DFT results

[LAK on r2SCAN geometries] In-Ga-O in the amorphous phase (In:Ga at. ratio 2:1), O atom (neighbours Ga at 1.86 Å (which has 3 O), In at 2.06 Å (5 O), In at 2.11 Å (5 O); 2.39 Å from the defect) at an O vacancy (charge 0; the missing O was bonded to 2 In and 1 Ga; nearest metals Ga at 1.6 Å, In at 1.9 Å, In at 2.6 Å, Ga at 3.1 Å and In at 3.6 Å) (remark: such values missed their lab check; a learned potential made the glass): ¹⁷O quadrupolar coupling constant C_Q = 5.91 MHz, EFG asymmetry parameter η = 0.44
[rev-vdW-DF2] clean MgO(100) surface, ordered monolayer of the carboxylic acid C11H5F17O2 (R-COOH → RCOO* + H*, R = 1H,1H,2H,2H-perfluorodecyl, H* on a surface anion), packing density 2.84 molecules/nm², 1 per supercell (remark: this kind of calculation missed its lab check; such changes were mostly too negative): coating-induced vacuum level shift without band bending = 2.09 eV
[r2SCAN-D4/SMD//B3LYP-D4] the aqueous oxidation of the Si-Si bond of Si(OH)-Si at a corner of a ten-atom cage cut from silicon and capped with H, as on a (111) face (a cluster model of silicon) by ClO⁻, 3 further explicit waters, etchant at 1 mol/L, an alternative to the lowest path found, multistep oxidation (remark: this method missed its lab check; only the oxidant's O transfer was searched, and its Cl transfer may be much faster): Gibbs free energy barrier at 25 °C (largest rise from the reactants or any preceding minimum) = 39.5 kJ mol⁻¹
[rev-vdW-DF2//r2SCAN+rVV10] clean (111) surface of Al, reaction Ta(NMe2)5 → Ta(NMe2)4* + NMe2* (dissociative adsorption), periodic surface cell, 1.10 nm² (remark: r2SCAN+rVV10 missed its lab check on barriers; a lower path may exist; a structure isn't fully relaxed; the saddle may be that of another motion): ΔE‡_rev = 0.22 eV
[rev-vdW-DF2//r2SCAN+rVV10] amorphous Si2N2O with 1.7 NH2, 3.4 OH and 3.4 NH per nm², etch step (*NH)2(*O)Si(OH) + HCl(g) → (*NH)2SiCl(OH) + *OH (HCl breaking the Si-O back bond), at the Si that starts bonded to O at 1.62, O at 1.66, N at 1.70 and N at 1.73 Å, whose 1.66 Å bond breaks, 1.18 nm² cell (remark: r2SCAN+rVV10 missed its lab check on barriers; a higher saddle may lie on the way; its edge-sharing tetrahedra may be unusually reactive; one patch of a glass that a learned potential made; one site of one small amorphous model; the saddle covers only a later part of the step; the saddle covers only part of the step; the surface is metastable, as it has a lower form): backward activation energy Ea,b = 0.89 eV
[transition-state theory with Eckart tunneling on PBE0-D3(BJ)//ωB97X-D3(BJ)] the gas-phase ligand exchange Hf(N(CH3)2)4 + Si2H6 → HfH(N(CH3)2)3 + CH3N(CH3)SiH2SiH3 (remark: not checked against measurements): decadic logarithm of the reaction rate constant in cm³ per molecule per second at 100 °C in the high-pressure limit = -18.5, decadic logarithm of the reaction rate constant in cm³ per molecule per second at 200 °C in the high-pressure limit = -18.0, decadic logarithm of the reaction rate constant in cm³ per molecule per second at 300 °C in the high-pressure limit = -17.6, decadic logarithm of the reaction rate constant in cm³ per molecule per second at 400 °C in the high-pressure limit = -17.2
[r²SCAN] In-Ga-Zn oxide (amorphous, 3:2:1 metal atomic ratio), Ga atom (bonded to 5 O; 3.21 Å from the defect) at an O vacancy holding one H (charge -1; as H on metal; the missing O was bonded to 2 In and 2 Ga; nearest metals Ga at 1.6 Å, Ga at 1.7 Å, In at 2.5 Å, In at 2.9 Å and In at 3.5 Å) (remark: not checked against measurements; a learned potential made the glass; metals trap two of the electrons, and in HSE06 such forms are almost never as stable as charge +1; includes a lasting rearrangement of the glass; without the cell's charged background, about 0.2 eV higher per unit of positive charge; with the core hole its sign may differ): initial-state chemical shift of the Ga 1s binding energy from its mean in the defect-free film = 0.13 eV, Ga 1s binding energy shift without final-state effects, relative to the same atom in the absence of the defect = 0.03 eV
[r2SCAN+rVV10] β-Si3N4(0001) with 6.0 NH2 and 6.0 NH per nm², reaction N-SiF3* + NH3 → N-SiF2(NH2)* + HF (co-reactant's ligand exchange; following N-H* + SiF4 → N-SiF3* + HF; the grafted Si is bonded to one NH of the surface), 1.50 nm² cell (remark: this method missed its lab check on barriers): activation energy from the adsorbed state = 0.85 eV, transition-state energy relative to the separated reactants = 0.30 eV, back-reaction barrier from the surface-bound products = 0.25 eV, overall energy barrier including desorption (largest rise from any state to a subsequent one) = 1.46 eV
[r²SCAN] non-crystalline Ga2O3, O atom (bonded to 3 Ga; 3.10 Å from the defect) at an O vacancy holding one H (charge +1; as H on metal; the missing O was bonded to 3 Ga; nearest metals Ga at 1.9 Å, Ga at 1.9 Å, Ga at 2.2 Å, Ga at 3.2 Å and Ga at 3.4 Å) (remark: such values missed their lab check; a learned potential made the glass): ¹⁷O quadrupolar coupling constant C_Q = 5.13 MHz, EFG asymmetry parameter η = 0.13
[r2SCAN with HSE06 band edges] Aurivillius-phase SrBi2Ta2O9 [Cmc21], B on Ta's site (remark: a charge may not be stable; the host's gap is unsure; the carriers probably lie mostly on the host's atoms): (3+/2+) triple donor level above the valence band = 0.94 eV, (3+/2+) triple donor level below the conduction band = 2.83 eV, (2+/+) double donor level above the valence band = 1.17 eV, (2+/+) double donor level below the conduction band = 2.60 eV
[rev-vdW-DF2] HfO2(001) (monoclinic, hydroxylated, 7.6 bridging OH/nm²), band of the O-H stretch of hydrogen-bonded OH bonded to two Hf (the higher in wavenumber of 2 such; one mode per cell) at the reacting site after the step O-H* + O-HfCl3* → (O)2HfCl2* + HCl (earlier: HfCl4 binds at O-H and loses Cl as HCl; one surface proton had also moved), supercell cross-section 1.1 nm² (remark: not checked against measurements; the product may have lower forms): absolute IR intensity A per cell (E-field perpendicular to the surface) = 2.5 km/mol
[RPBE//rev-vdW-DF2] SiHCl3 adsorbed on Si-terminated Mo3Si(110) precovered with 16.3 O per nm², 1.35 nm² cell (remark: the same calculation in rev-vdW-DF2 missed its lab check on clean surfaces; the surface itself rearranges; the layer rearranges into a lower form than its reference; the search may have missed a lower arrangement of the layer; may include a further rebuilding of the surface; it binds differently on the clean surface): change in adsorption energy relative to the clean surface (positive = weaker binding) = 0.00 eV
[ωB97M(2) with measured sublimation enthalpies and rev-vdW-DF2's formation energy of the solid] reaction Ti(N(CH3)2)3Cp(g) + SiH3N(CH3)2(g) → TiSi(s) + HN(CH3)2(g) + 3 CH3NCH2(g) + 5/2 C2H4(g) (remark: the same calculation in ωB97M-V missed its lab check): heat of reaction at 298 K (ΔH) = 3.99 eV
[TASK on r2SCAN+rVV10 geometries] a shorted capacitor of polar (Pca21) Hf0.5Zr0.5O2 (111) between Ru(0001) electrodes, 6 cation planes thick, ordered alloy, hcp Ru strained to fit the film, abrupt single-domain model, polarization counted from cubic fluorite, with Zr in place of all the outermost cations at its top interface, polarized away from the top interface (remark: not checked against measurements): change in electron barrier height at the top interface relative to the stoichiometric interface = 0.00 eV
[r²SCAN] InGaZnO4 (R3m) with W on 6.25% of the Zn sites (7.7×10²⁰ cm⁻³), crystal with Ga and Zn in separate layers, periodic array of neutral dopants, at the undoped r2SCAN lattice, site symmetry 3m, no spin-orbit coupling (remark: the same calculation in HSE06 missed its lab check): m*_opt ∥ c (undoped host, rigid bands, same n) = 0.606 m0, optical effective mass perpendicular to the c axis (undoped host, rigid bands, same electron concentration) = 0.458 m0
[LAK on r2SCAN geometries] In-Zn-O in the amorphous phase (In:Zn at. ratio 5:1), In atom (bonded to 5 O; 3.72 Å from the defect) at interstitial H (charge -1; as a hydroxyl; nearest metals Zn at 2.2 Å, In at 2.3 Å, In at 2.6 Å, In at 2.8 Å and In at 3.4 Å) (remark: such values missed their lab check, which had only other elements; a learned potential made the glass; it may ionize in a larger cell; metals trap two of the electrons, and in HSE06 such forms are almost never as stable as charge +1): ¹¹⁵In quadrupolar coupling constant C_Q = 255 MHz
[rev-vdW-DF2] F_S in free-standing monolayer Janus 2H-MoSSe (remark: not checked against measurements): formation energy in the neutral charge state with gas-phase F2 and α-S as references = -0.28 eV
[harmonic transition-state theory on optB88-vdW//rev-vdW-DF2] the reaction cyclo[C(CH3)(SiI2)CHCHCHCH]* → cyclo[C(CH3)(SiI)CHCHCHCH]* + I* on Sc/Si-terminated ScSi(010) (axes c < a < b) (remark: the same calculation in rev-vdW-DF2 missed its lab check on barriers; a pose with a barely broken bond is lower; further bonds break past the saddle): log10 k_fwd (s⁻¹) at 200 °C = 10.8, log10 k_fwd (s⁻¹) at 300 °C = 11.1, log10 k_fwd (s⁻¹) at 400 °C = 11.3
[GGA-PBEsol] cerium-doped ZrO2 in the polar Pca2_1 phase, Ce on 6.25% of cation sites, (001) layer under equibiaxial strain of +3%, one Zr30Ce2O64 special quasi-random cell, domain-wall-free switching through Pbcm with oxygen displaced across the cation layers (remark: not checked against measurements): energy barrier for polarization reversal = 145.7 meV per formula unit, energy difference between the reversed and initial states at fixed dopant positions = -0.2 meV per formula unit, spontaneous polarization Ps (half the switched charge along c) = 74.1 μC/cm2
[HSE06 on r2SCAN geometries] In-Ga-Zn oxide (amorphous, 3:1:1 metal atomic ratio), In atom (bonded to 5 O at 2.03 to 2.59 Å), melt-quench model no. 8, without defects (remark: such values missed their lab check, which had only other elements; a learned potential made the glass): ¹¹⁵In quadrupolar coupling constant C_Q = 262 MHz
[r²SCAN] In-Ga-Zn oxide (amorphous, 1:2:1 metal atomic ratio), O atom (bonded to 2 Ga and 1 Zn at 1.86 to 1.98 Å), melt-quench model no. 7, without defects (remark: such values missed their lab check; a learned potential made the glass): ¹⁷O quadrupolar coupling constant C_Q = 5.39 MHz, EFG asymmetry parameter η = 0.49
[r2SCAN on HSE06 geometries] zinc monoxide (ZnO), Na incorporated on the Zn sublattice paired with N incorporated on the O sublattice, charge -1, spin 1/2, about C3v symmetry, nucleus: Zn with 1 N at 1.93 Å and 3 O at 1.98 to 2.01 Å, 1.93 Å from the atom with the most spin, mean of 3 alike: ⁶⁷Zn quadrupolar coupling constant CQ = -16.6 MHz, Voronoi spin population of the atom = 0.013 electrons
[r²SCAN] polar orthorhombic (Pca21) ZrO2 with Nd on 6.25% of the cation sites and compensating vacancies on 1.56% of the O sites, (111) film, -2% biaxial strain, one Zr30Nd2O63 SQS (remark: not checked against measurements): unit-cell edge length a = 5.261 angstrom, unit-cell parameter b = 5.076 angstrom, c = 5.128 angstrom
[HSE06] m-zirconium(IV) oxide, Pd incorporated on the Zr sublattice, charge +2, spin 1, about C1 symmetry, nucleus: Pd with 6 O at 1.94 to 2.10 Å, part of the defect, 1.99 Å from the atom with the most spin (remark: a lower, rearranged state exists): Voronoi spin population of the atom = 0.060 electrons, Ns↑ − Ns↓ in the atom's PAW sphere = -0.001 electrons, spin-up minus spin-down p occupation in the atom's PAW sphere = -0.004 electrons, d-projected spin magnetization within the atom's PAW sphere = 0.065 electrons
[RPBE//rev-vdW-DF2] dissociation of adsorbed SiF2I into adsorbed SiF2 and I on the Si/Ti-terminated Ti5Si3(0001) surface (remark: not checked against measurements; the program warned about an electronic state): ΔE_rxn (species adsorbed separately) = -1.08 eV
[rev-vdW-DF2] the reaction Ni(CH2CHCH2)Cp(g) + 3/2 Si2H6(g) → NiSi2(s) + CpH(g) + SiH3CH2CHCH2(g) + 5/2 H2(g) (remark: this method missed its lab check, putting depositions too far uphill): reaction energy from total electronic energies = -2.37 eV, ΔrG at 200 °C, pi = 1 bar for every gas = -3.41 eV, ΔrG at 300 °C, pi = 1 bar for every gas = -3.63 eV, ΔrG at 400 °C, pi = 1 bar for every gas = -3.84 eV
[HSE06 on r2SCAN geometries] In-Ga-Zn oxide (amorphous, 2:1:2 metal atomic ratio), metal with a share of the trapped electrons at an O vacancy holding one H (charge -1; with two electrons trapped on metals) (remark: such values missed their lab check, which had only other elements; a learned potential made the glass; most sites may ionize in a larger cell; some sites aren't minima in HSE06; some sites include a lasting rearrangement of the glass; most sites are probably less stable than at charge +1): absolute value of C_Q(¹¹⁵In), averaged over 28 In-occupied sites = 276 MHz, min. absolute ¹¹⁵In QCC (C_Q, 28 In sites) = 93 MHz, maximum magnitude of the ¹¹⁵In quadrupolar coupling constant C_Q over 28 In sites = 476 MHz, 1σ width of the distribution of indium-115 quadrupolar coupling (C_Q) magnitudes over 28 In sites = 91 MHz, unsigned ¹¹⁵In QCC (C_Q), avg. of the 6 sites with In–O CN of 3 = 334 MHz, unsigned ¹¹⁵In QCC (C_Q), avg. of the 13 sites with In–O CN of 4 = 264 MHz
[r2SCAN+rVV10] bilayer of BiTeBr (Te-Bi-Br from the bottom) in AbC BaC stacking, sites labeled bottom to top, uppercase for anions and lowercase for cations (remark: not checked against measurements): vacuum-aligned VBM (upper-side vacuum as zero, at 0.24 of the Γ-to-K path) = -6.752 eV, contribution of layer 1 from the bottom to the valence band maximum = 5 %, contribution of layer 2 from the bottom to the valence band maximum = 95 %, conduction band minimum at Γ relative to the top vacuum level = -5.531 eV, CBM weight on layer 1 from the bottom = 92 %, CBM weight on layer 2 from the bottom = 8 %
[r²SCAN] Pt2W [Immm] (remark: not checked against measurements): specific Sharvin conductance, (111) plane = 1.03 ×10¹⁵ S/m², direction-averaged specific Sharvin conductance = 0.846 ×10¹⁵ S/m²
[transition-state theory on PBEsol] Mn monomer on Pd(111) (remark: the same calculation in r2SCAN+rVV10 missed its lab check on barriers; only a scale, as the barrier is under 3 kT): k_hop per path along the easiest direction (T = 250 °C) = 2.5e+11 s⁻¹, k_hop per path along the easiest direction (T = 400 °C) = 4.1e+11 s⁻¹
[rev-vdW-DF2] adsorbed CH3 on Al-terminated Al3Ti(110) carrying 12.1 pre-adsorbed C per nm², cell cross-section 1.4 nm^2 (remark: this method missed its lab check on clean surfaces; the surface itself rearranges; the layer rearranges into a lower form than its reference; the search may have missed a lower arrangement of the layer; may include a further rebuilding of the surface): E_ads (negative if bound) = -2.50 eV, change in adsorption energy relative to the clean surface (positive = weaker binding) = -0.57 eV
[rev-vdW-DF2] CH3N(C)CH2C(CH3)O_ads on nickel (111): q_Bader(ads) = -0.68 e, change in work function due to adsorption of one adsorbate per 0.85 nm² = -1.36 eV, highest unscaled harmonic adsorbate frequency ω_max = 3043 cm^-1